Computed values

nickel disilicide [Fm-3m], biaxial ε<sub>∥</sub> = -1.5%, (001) plane by DFT-LDA -> frequency of the lowest Γ-point optical mode (negative values denote imaginary frequencies) 318.0 cm⁻¹
TiSiC<sub>2</sub> [R3m], biaxial ε<sub>∥</sub> = -1%, (0001) plane by r2SCAN meta-GGA -> frequency of the lowest Γ-point optical mode (negative values denote imaginary frequencies) 175.4 cm⁻¹, mean electronic dielectric constant ε<sub>∞</sub> 11.67, directionally averaged long-wavelength refractive index 3.417
ordered Hg<sub>0.5</sub>Zn<sub>0.5</sub>Se [P3m1] by DFT (PBEsol) -> frequency of the lowest Γ-point optical mode (negative values denote imaginary frequencies) 28.41 cm⁻¹
WC-type molybdenum monocarbide by DFT (PBEsol) -> frequency of the lowest Γ-point optical mode (negative values denote imaginary frequencies) 550.9 cm⁻¹
HfZrO4 [P-4m2] by DFT-LDA -> frequency of the lowest Γ-point optical mode (negative values denote imaginary frequencies) 118.0 cm⁻¹
stannous sulfide [P4/nmm] by DFT-LDA -> frequency of the lowest Γ-point optical mode (negative values denote imaginary frequencies) 66.82 cm⁻¹
Y2MnTiO6 [P4/mmm] by MACE-MPA-0 (machine-learned potential) -> frequency of the lowest Γ-point optical mode (negative values denote imaginary frequencies) -154.2 cm⁻¹
ilmenite-type ZnTiO3 [R-3] by DFT-LDA -> frequency of the lowest Γ-point optical mode (negative values denote imaginary frequencies) 143.9 cm⁻¹, mean electronic dielectric constant ε<sub>∞</sub> 5.948, directionally averaged long-wavelength refractive index 2.439, birefringence (n<sub>e</sub> − n<sub>o</sub>) -0.237
zinc monoxide [P4/nmm] by DFT-LDA -> frequency of the lowest Γ-point optical mode (negative values denote imaginary frequencies) -276.2 cm⁻¹
BaSnHfZrO<sub>6</sub> [I-4] by MACE-MPA-0 (machine-learned potential) -> frequency of the lowest Γ-point optical mode (negative values denote imaginary frequencies) -95.16 cm⁻¹
SnSi<sub>11</sub> [P-4m2], biaxial ε<sub>∥</sub> = +2%, (001) plane by GFN1-xTB (tight binding) -> frequency of the lowest Γ-point optical mode (negative values denote imaginary frequencies) 52.88 cm⁻¹
tungstia [Pm-3m], biaxial ε<sub>∥</sub> = -1%, (001) plane by PET-OMat-S (machine-learned potential) -> frequency of the lowest Γ-point optical mode (negative values denote imaginary frequencies) -61.79 cm⁻¹